Computed values

## Mo atom dissolved interstitially in amorphous La2Si2O7, charge state +1, averaged over the lowest-energy site in each cell
r2SCAN meta-GGA results
remark: this method missed its lab check; a learned potential made the glass
d_min(Mo–X), X = any neighbouring atom: 2.06 Å